DFT results

Task: estimate the r2SCAN on r2SCAN+rVV10 geometries result for intact adsorbed H2O on α-cristobalite SiO2(101) with 4.9 single silanols per nm² (coverage 0.61 per nm²).
Answer: shift of the vacuum level by the adsorbate (relative to the adsorbate-free surface) -0.35 eV

Task: estimate the r²SCAN result for a Zn atom (bonded to 4 O; 3.47 Å from the defect) at an O vacancy (charge 0; the missing O was bonded to 1 Ga and 2 Zn; nearest metals Zn at 1.4 Å, Zn at 1.6 Å, Ga at 1.6 Å, Zn at 3.5 Å and Ga at 3.6 Å) in low-density non-crystalline InGaZnO4 (mass density 5.24 g/cm³) (remark: not checked against measurements; a learned potential made the glass; with the core hole its sign may differ).
Answer: initial-state Zn 1s binding-energy shift (relative to its element's mean in the defect-free film) -0.20 eV and initial-state Zn 1s binding-energy shift (relative to the same atom without the defect) 0.10 eV